Simulation summary

Compound; Space group; Case; Functional; Remark; Result
elementary step SiHN(C(CH3)(NCH(CH3)2))(CH(CH3)2)* → SiN(C(CH3)(NCH(CH3)2))(CH(CH3)2)* + H* over Cu(111); -; -; rev-vdW-DF2; this method missed its lab check; E_a from the adsorbed reactant 0.31 eV
antipolar Pbca phase of ZrO2 with Ba substituted on 3.12% of the cation sites and 1.56% of the O sites vacant for charge compensation; -; clamped to the polar phase's (001) plane at -2% biaxial strain, in its own lowest orientation, one quasi-random Zr31BaO63 cell; r2SCAN+rVV10; not checked against measurements; energy referenced to the polar Pca21 film -42.7 meV per formula unit
gaseous SiCl3Br; -; -; PBE0-D3(BJ); -; "dipole moment 0.18 D; HOMO level -9.05 eV; calculated ΔE_HOMO-LUMO 7.91 eV; zero-point energy (ZPE) 17.9 kJ/mol; standard molar entropy at 298 K 355 J/(mol K); wavenumber of the strongest IR-active mode in the harmonic approximation 614 cm^-1"
interstitial H in amorphous InGaZnO4 (cooling rate of 3 × 10¹² K/s); -; 168-atom sample no. 6, Fermi level at the conduction band minimum, against ½H2; HSE06 (relaxed in HSE06); "a learned potential made the glass; the activation energy is too high, to judge by measurements"; E_form,min + E_mig (long-range), charge +1 0.40 eV
4H-SiC; -; cobalt on the silicon site, 4H polytype, charge -2, spin 3/2, on the hexagonal site of Si, about C3v symmetry, nucleus: Si with 4 C at 1.83 to 1.90 Å, 3.07 Å from the atom with the most spin, mean of 3 alike; r2SCAN on HSE06 geometries; the isotropic part lacks core polarization; "²⁹Si a_iso -2.38 MHz; ²⁹Si anisotropic hyperfine parameter b (with A∥ = a + 2b) -0.35 MHz"
CuAu-I ordered In0.5Ga0.5As; #115; silicon on the gallium site neighboring a vacant gallium site, an ordered alloy, in its lowest form at each charge; DD-r2SCAN; not checked against measurements; "lowest principal value of the elastic dipole tensor for q = -1, E_F = E_VBM (positive = expansive) -9.3 eV; P_2 (principal elastic dipole components ordered P_1 ≤ P_2 ≤ P_3, positive = expansive), q = -1, E_F = E_VBM -6.2 eV; maximum principal elastic dipole, charge -1, E_F − E_VBM = 0 (positive for expansion) -3.9 eV"
amorphous InGaZnO_x (In/Ga/Zn molar ratio 5/1/3); -; "In atom (with a share of the trapped electrons; neighbours O at 2.15, 2.15, 2.22 and 2.28 Å; nearest metal Ga at 2.67 Å; 2.69 Å from the defect) at interstitial H (charge -1; as a hydroxyl; nearest metals Ga at 2.4 Å, In at 2.4 Å, In at 2.7 Å, Ga at 2.9 Å and In at 2.9 Å)"; HSE06 on r2SCAN geometries; "such values missed their lab check, which had only other elements; a learned potential made the glass; the structure isn't a minimum in HSE06; metals trap two of the electrons, and in HSE06 such forms are almost never as stable as charge +1; includes a lasting rearrangement of the glass"; "QCC C_Q for In-115 -314 MHz; asymmetry parameter of the nuclear quadrupole interaction 0.56"
4-atom Mo cluster on bare C54-TiSi2(001); -; lowest form found, unreacted with the surface; RPBE; "the same calculation in r2SCAN+rVV10 missed its lab check; rests on an intact structure that is metastable against reacting with the surface; the thin slab distorts; the surface is metastable, as it has a lower form"; "binding energy per atom relative to isolated adatoms (positive = bound) 0.78 eV; binding energy of one atom to the rest of the adsorbed cluster, relative to an isolated adatom (positive if bound) 1.54 eV; E_form per atom (vs. bulk metal) 1.06 eV; per-atom atomization energy of the supported cluster, to free atoms and the bare surface 4.59 eV; fragmentation energy, N → 2 + 2 atoms, both fragments adsorbed 1.72 eV"